compound  space group  case  functional  remark  formation energy from the elements [eV atom⁻¹]  expt.
AlSc2N3  C2/m  C2/m-type order, 44% pairs of dissimilar atoms  DFT-LDA  -  -2.26  -
BaCaTi2O6  Cm  -  r²SCAN  -  -3.44  -
GaAl2N3  Cm  Cm-type order, 44% pairs of dissimilar atoms  r²SCAN  doubtful: it includes the strain energy of another functional's geometry  -1.35  -
PtNi3Al4  P4/mmm  -  GGA-PBEsol  -  -0.74  -
rutile HfO2  P42/mnm  -  RPBE  -  -3.50  HfO2 (monoclinic, P21/c): formation enthalpy = -1144.7 kJ/mol (298 K)
MgCdAs2O7  C2  -  MACE-MPA-0 (machine-learned potential)  -  -1.68  -
Hf2SSe3  P3m1  -  PBE+D3(BJ)  -  -1.43  -
Ga4TeSe3  P-3m1  P-3m1-type order, 0% pairs of dissimilar atoms  PBE+D3(BJ)  -  -0.48  -
ZnAl2ZrN4  Pm  -  GGA-PBE  doubtful: it includes the strain energy of another functional's geometry  -1.01  -
FeCoPtNi  Pmmm  -  GGA-PBEsol  -  -0.13  -
Pd4GeSi  P-6m2  -  SevenNet-0 (machine-learned potential)  -  -0.51  -
K5SeCl3  P-62m  -  MACE-MPA-0+D3(BJ) (machine-learned potential)  -  -1.56  -
laitakarite (Bi4Se3)  R-3m  -  r²SCAN  doubtful: it includes the strain energy of another functional's geometry  -0.29  -
TaZrW2  P2/m  -  SevenNet-0 (machine-learned potential)  -  0.04  -
Co5Pd2  C2/m  -  MACE-MPA-0 (machine-learned potential)  -  0.05  -
TlGaTe2  P-6m2  -  vdW-DF  doubtful: it includes the strain energy of another functional's geometry  -0.16  -